TiTaC<sub>2</sub> (space group I4<sub>1</sub>/amd) / r2SCAN / net magnetization: 0.00 μB/atom
Cu<sub>6</sub>TaNbSe<sub>8</sub> (space group F-43m) / HSE06 / theoretical band gap E<sub>g</sub>: 2.37 eV
MgNi11 (space group C2/m) / r2SCAN / net magnetization: 0.61 μB/atom
AcScSb (space group I4/mmm) / r²SCAN+rVV10 / atomic volume: 30.7 A^3/atom
KHSeO<sub>3</sub> (space group P-1) / r²SCAN+rVV10 / E<sub>form</sub>: -1.33 eV per atom; vs experiment: KHSeO3 (phase not stated): formation enthalpy -773.49 kJ/mol (polycrystal, 298.15 K, solution calorimetry)
antiperovskite Fe<sub>3</sub>CuN / PBE / net magnetization: 1.39 μB/atom
Li<sub>4</sub>BeTeI<sub>4</sub> (space group P3m1) / HSE06 / theoretical minimum direct band gap: 3.99 eV
Gd<sub>5</sub>TiCo<sub>2</sub> (space group I4/mcm) / PBE / maximum atomic magnetic moment μ<sub>max</sub>: 7.07 μ_B / net magnetization: 1.46 T / magnitude of the spin polarization at the Fermi level: 1 % / FM stabilisation energy against the most favourable competing order: -3 meV per magnetic atom
CaYSc<sub>2</sub>O<sub>5</sub> (space group Cmcm) / PBE / E<sub>form</sub>: -3.21 eV per atom
Cs<sub>2</sub>TiBi<sub>2</sub> (space group Ibam) / PBE / atomic volume: 48.2 A^3/atom
SrCaNb2O6 (space group R3) / PBEsol (remark: the magnetic order is undecided) / maximum atomic magnetic moment μ<sub>max</sub>: 0.48 μ_B / net magnetization: 0.17 T / magnitude of the spin polarization at the Fermi level: 96 % / FM stabilisation energy against the most favourable competing order: 1 meV per magnetic atom
LiLaGe (space group P-62m) / r2SCAN / E<sub>form</sub>: -0.78 eV per atom